Computed values

According to LAK on r2SCAN geometries, an O atom (bonded to 2 In and 1 Ga at 1.83 to 2.12 Å) in amorphous InGaZnO4 (cooled at 3 K/ps) (defect-free, quenched sample 7) (remark: such values missed their lab check; a learned potential made the glass) has a NQCC C_Q for ¹⁷O of 4.88 MHz.